| Compound | Symmetry | System | Method | Remark | Result |
|---|---|---|---|---|---|
| Ag2Ga2S3Te | C2, #5 | (001)-plane biaxial strain: -3% | DFT-LDA | - | energy relative to the unstrained structure 9.571 meV atom⁻¹; average in-plane normal stress (+ tensile, − compressive) -2.222 GPa |
| InP2O4Br | P4/mmm | - | MACE-MPA-0 (machine-learned potential) | - | formation energy per atom -1.01 eV atom⁻¹ |
| CdPbS2 | R3m, #160 | - | r2SCAN meta-GGA | - | V/N 29.8 Å^3/atom |
| Mg3Au2Cu | Cmmm, #65 | - | r2SCAN+rVV10 | - | V/N 16.6 Å^3/atom |
| Lu3InS6 | R3, #146 | - | SCAN+rVV10 | - | calculated band-gap energy 2.19 eV |
| Ga2Al3P3As2 | R3m, #160 | - | DFT (PBEsol) | - | V/N 21.3 Å^3/atom |
| Sr2RuAgN | P4/mmm, #123 | - | HSE06 hybrid DFT | - | bulk modulus B0 68 GPa |
| LaPd4Au | Cmmm | - | r2SCAN meta-GGA | - | formation energy per atom -0.65 eV atom⁻¹ |
| Mg2Al2Se3Te2 | P-3m1, #164 | - | LDA+U | - | me* 0.29 m0 |
| ScHf2N2 | Immm, #71 | - | r2SCAN-L | - | density of states within about 0.2 eV of the Fermi energy 0.475 states/eV per atom |
| Rh6As3P | Fmm2 | - | DFT (PBEsol) | doubtful: the cell and its end members may not have kept one structure | mixing enthalpy with respect to P-4m2 Rh3P2 and P-4m2 Rh3As2 -3.689 meV atom⁻¹ |
| MgZn4SSe4 | I-4m2, #119 | +2% [001] uniaxial strain | DFT (PBEsol) | without LO-TO splitting | highest-frequency Γ mode without LO–TO splitting 342 cm⁻¹ |
| NbRh2Zn | P4/mmm | - | r2SCAN meta-GGA | - | V/N 14.5 Å^3/atom |
| Ca3PbTe2Br4 | Pm, #6 | - | rVV10 | - | V/N 33.4 Å^3/atom |
| InAl3P3Sb | P3m1, #156 | - | DFT-LDA | - | calculated direct gap Eg,dir 0.294 eV |
| Cu2AlInSe4 | I-4, #82 | - | DFT-LDA | - | calculated band-gap energy 0.27 eV |